Within DFT-PBEsol, Si at the Σ5 symmetric tilt grain boundary on the (310) plane with [001] tilt axis in fcc Al (one solute atom per 1.01 nm²) (remark: the same calculation in r2SCAN missed its lab check) is found to have a solute segregation energy to the lowest-energy site from a substitutional site in bulk Al (negative if bound) of -0.21 eV.